Calculated properties

Within HSE06, a Si dangling bond (backed by three O) with added H near the interface of SiO2 on Si(111) (4.8 Å into the amorphous SiO2 from interface 2) (remark: one site in one model; shallow levels aren't counted; a lower structure may be missing) is found to have a stable charge state throughout the Si band gap of 0.00 e.